First-principles data

crystal; system; method; Ag–N_ring bond distance [angstrom]
Ag(C3H3N2)2⁻ (aq); "linear, singlet, ligand bound by 2 ring N; ligand, in any protonation state: pyrazole"; B3LYP-D4/C-PCM with no outer waters; 2.074